Calculated properties

crystal & space group & method & remark & energy of mixing from CsRbTe and CsKTe in the F-43m structure [meV/atom] \\
\hline
cubic Cs4KRb3Te4 & P-43m, no. 215 & B3PW91 & doubtful: it includes the strain energy of another functional's geometry & 0.364 \\